Q: What does r2SCAN+rVV10 give for GeRb2Se4Zn (#121)?
A: The m_e* is 0.56 m_e.

Task: estimate the r²SCAN result for Mg2Pd3Si (#65).
Answer: ħω_p (intraband, unscreened) 6.25 eV, lowest principal unscreened plasma frequency 6.01 eV, lowest plasmon energy 16.20 eV, localised surface plasmon Q factor (−ε_1/ε_2) for 633 nm light 1.4, solar absorptivity of the opaque material 30 % and light transmittance τ_v of a 10 nm layer 53 %

Task: estimate the r²SCAN result for InMg8Ni2 (#12).
Answer: C_abs/V of a small sphere in water (400–700 nm) 12 μm²/μm³ and C_abs/V of a small sphere in water (700–1350 nm) 2.8 μm²/μm³

Q: What does r²SCAN give for Au2Ca4Pd (#166)?
A: The formation energy from the elements is -0.69 eV/atom.

Q: What does r²SCAN give for CeMg12 (I4/mmm)?
A: The magnetic moment per atom is 0.00 μB/atom.

Q: What does r2SCAN+U give for MnO9Sn2Sr3 (#164)?
A: The ΔE_hull is 42 meV/atom, the crystallographic density D_x is 6.17 g/cm³ and the ΔH_f (incl. SOC) is -2.518 eV/atom.

Q: What does r2SCAN+rVV10 give for Sn4Bi (R-3m)?
A: The R at λ = 450 nm is 83 %, the R at λ = 550 nm is 83 %, the R at λ = 633 nm is 81 % and the R at λ = 650 nm is 81 %.

Task: estimate the r2SCAN+rVV10 result for FO2P (#19).
Answer: splitting of the top two valence bands 0.00 eV

Task: estimate the r²SCAN result for BaRhO3 (R-3m).
Answer: density of electronic states at ε_F 0.26 per eV per atom

Task: estimate the r²SCAN result for HP2-S2Si (#14).
Answer: elastic tensor component C46 -5.1 GPa

Q: What does r²SCAN give for AgNi4Pd5 (#123)?
A: The magnetic polarization J is 0.43 T and the electron spin polarisation at ε_F is -73 %.

Q: What does r2SCAN+rVV10 give for C14H14Mn2N2O16P2 (#2)?
A: The magnitude of the Mn quadrupole coupling constant is 19.1 MHz, the maximum manganese nuclear quadrupole resonance (NQR) frequency is 5.38 MHz, the phosphorus electric field gradient (V_zz) is -2.54 ×10²¹ V/m² and the EFG asymmetry parameter η at the P site is 0.39.

Task: estimate the r²SCAN result for NbFeRhPt (Pmmm).
Answer: elastic tensor component C44 145 GPa, elastic tensor component C55 189 GPa and elastic tensor component C66 138 GPa

Task: estimate the r2SCAN+rVV10 result for Nb2PtS2Se4 (#12).
Answer: elastic tensor component C44 20.6 GPa, elastic tensor component C55 18.3 GPa, elastic tensor component C66 10.3 GPa, elastic tensor component C15 2.2 GPa, elastic tensor component C25 4.2 GPa and elastic tensor component C35 22.5 GPa

Task: estimate the r²SCAN result for NiSb2Ti8 (#12).
Answer: N(E_F) with SOC 0.82 per eV per atom

Task: estimate the r2SCAN+rVV10 result for CoCrSe2 (Pmm2).
Answer: magnetic moment per atom 0.00 μB/atom

Q: What does r²SCAN give for Cd2F6Hg (#136)?
A: The nearest-neighbour Cd–F distance is 2.21 angstrom and the nearest-neighbour Hg–F distance is 2.27 angstrom.

Q: What does r²SCAN give for Ge2Mn3Sn (#191)?
A: The calculated fundamental gap including spin–orbit effects is 0.00 eV.

Task: estimate the r2SCAN+rVV10 result for Ba5Br5In (#12).
Answer: R at λ = 450 nm 15 %, R at λ = 550 nm 18 %, R at λ = 633 nm 22 % and R at λ = 650 nm 22 %

Q: What does r2SCAN+rVV10 shifted to the HSE06 gap give for Cs2PaOI5 (I4mm)?
A: The E_onset (direct absorption, α = 1/μm) is 3.52 eV, the calculated excess of the optical onset over the energy gap is 0.16 eV, the E_onset (direct absorption, α = 10/μm) is 3.78 eV, the α_direct at λ = 589 nm is 0.00 per μm and the maximum theoretical PV efficiency for a 0.5-micrometer-thick absorber (direct absorption only) is 1.2 %.

Task: estimate the r2SCAN shifted to the HSE06 gap result for ClO3SeYb (#62).
Answer: refractive index n along [100] at λ = 589 nm 1.73, refractive index n_b at 589 nm 1.75 and refractive index at 589 nm for light polarized along c 1.81

Q: What does r²SCAN give for CsCu2Se2 (I4/mmm)?
A: The average volume of cesium atoms by Bader partitioning is 34.3 Å3, the average volume of copper atoms by Bader partitioning is 13.7 Å3 and the average volume of selenium atoms by Bader partitioning is 29.3 Å3.

Task: estimate the r2SCAN+rVV10 result for C14H4O6 (#14).
Answer: average volume of carbon atoms by Bader partitioning 8.6 Å3, average volume of hydrogen atoms by Bader partitioning 5.5 Å3 and average volume of oxygen atoms by Bader partitioning 16.0 Å3

Task: estimate the r²SCAN result for As3Ba2Pt7Sc (#119).
Answer: calculated energy band gap 0.00 eV